According to r2SCAN-D4/SMD//B3LYP-D4, the aqueous oxidation of the Ge-Ge bond of GeH(GeH3)(OH)-GeH3 (a cluster model of germanium) by HO2⁻ (3 further explicit waters, etchant at 1 mol/L, one-step oxidation) (remark: this method missed its lab check) has a ΔG of the reactant complex vs. separated reactants (25 °C) of 5.9 kJ/mol, a Gibbs energy of the transition state relative to the separated reactants (2 Ge-O bonds form, Ge-Ge breaks, O-O breaks and H transfer, 25 °C) of 40.8 kJ/mol and a Gibbs energy ΔG of the post-reactive complex relative to the reactants at infinite separation (25 °C) of -348.5 kJ/mol.

At the ωB97M-V/C-PCM//B3LYP-D4 level, the aqueous cleavage of the Si-N bond of Si(NHSiH3)2(NH2)-NHSiH3 (a cluster model of silicon nitride) by HF with H3O⁺ (3 further explicit waters, etchant at 1 mol/L, its parts already together, associative path) (remark: this method missed its lab check) shows a ΔG of the reactant complex vs. separated reactants (25 °C) of -39.1 kJ/mol, a relative Gibbs free energy of TS1 (Si-F bond forming and 3 H transfers, 25 °C, separated reactants set to zero) of -8.2 kJ/mol, a free energy of intermediate 1 (adduct) at 25 °C with respect to the separated reactants of -51.9 kJ/mol, a Gibbs free energy of the second intermediate (adduct) relative to the separated reactants at 25 °C of -87.1 kJ/mol, a Gibbs free energy of TS3 (Si-N bond cleavage) relative to the separated reactants at 25 °C of -56.0 kJ/mol and a Gibbs energy ΔG of the post-reactive complex relative to the reactants at infinite separation (25 °C) of -109.3 kJ/mol.

According to ωB97M-V/SMD//B3LYP-D4, the cleavage of the Zr–O bond by HF in water for the Zr(OH)3-OZr(OH)3 cluster model of ZrO2 (3 extra explicit H2O, [etchant] = 1 M, incoming ligand coordinates to the metal first) (remark: this method missed its lab check; includes the metal's uptake of water; the metal may hold too few waters; forms with a further bridge, which can be much lower, were left out) has a ΔG of the reactant complex vs. separated reactants (25 °C) of -71.3 kJ/mol, a ΔG_TS1 relative to the sum of the isolated reactants (Zr–F bond making, T = 25 °C) of -56.0 kJ/mol, a G_rel of the intermediate after coordination of a new non-water ligand to the metal and before bond cleavage (25 °C, reference: separated reactants) of -127.6 kJ/mol, a G_rel(TS2) at 25 °C (Zr–O bond rupture, isolated reactants = 0) of -72.5 kJ/mol and a Gibbs energy ΔG of the post-reactive complex relative to the reactants at infinite separation (25 °C) of -91.5 kJ/mol.

According to ωB97M-V/SMD//B3LYP-D4, the reaction of the AlN model cluster Al(OH)2(H2O)-NHAl(OH)2(H2O) with HF2⁻ and NH4⁺ in water that breaks the Al–N bond (with 3 extra waters treated explicitly, 1 mol L⁻¹ preassembled etchant, metal first coordinates the incoming group) (remark: this method missed its lab check; includes the metal's uptake of water; the metal may hold too few waters; forms with a further bridge, which can be much lower, were left out) has a ΔG of the reactant complex vs. separated reactants (25 °C) of -3.6 kJ/mol, an activation free energy ΔG‡ from the isolated reactants to TS1 at 25 °C (H transfer with formation of the Al-F bond) of 17.8 kJ/mol, a G_rel of the 1st intermediate (intact bond, new metal-bound group other than H2O, T = 25 °C, referenced to separated reactants) of -37.5 kJ/mol, a ΔG‡(TS2) with respect to the separated reactants for Al–F bond formation at 25 °C of -11.2 kJ/mol, a ΔG(separated reactants → Int2) at 25 °C, with the bond still intact and a new ligand other than water on the metal of -64.9 kJ/mol and a Gibbs free energy of TS3 (Al-N bond cleavage) relative to the separated reactants at 25 °C of -23.2 kJ/mol.